DFT (r2SCAN) gives BaGe7As12 (R-3) a mean electron effective mass of 0.50 m_e.

DFT (PBEsol) gives Na2MgSnSe4 (I-4) a mean electron effective mass of 0.24 m_e.

DFT (r2SCAN) gives Be3HgSe4 (P-43m) a mean electron effective mass of 0.16 m_e.

mBEEF predicts that B8P2As2Bi3Sb (Pm) (remark: doubtful) has a mean electron effective mass of 0.33 m_e.

DFT (r2SCAN) predicts that BeZn4S3Te2 (R3m) has a mean electron effective mass of 0.20 m_e.

DFT (r2SCAN) gives Sc4AlInN6 (Cmmm) (remark: doubtful) a mean electron effective mass of 0.31 m_e.

HSE06+D3 gives AsSeCl (C2/m) a mean electron effective mass of 0.57 m_e.

OFR2 predicts that BaPbCr2O8 (I-4) has a mean electron effective mass of 1.82 m_e.